Calculated properties

Crystal & Symmetry & Case & Theory & Remark & Relative energy (above r2SCAN's most stable site, which has O next to 2 Si and 1 Ti; without zero-point energy) [eV] \\
\hline
TiSi2 & Fddd & O interstitial, another low-energy configuration, O with 2 neighboring Si, 1.26 Å from the closest Si site of the perfect crystal & RPBE on rescaled r2SCAN geometries & not checked against measurements & 0.07 \\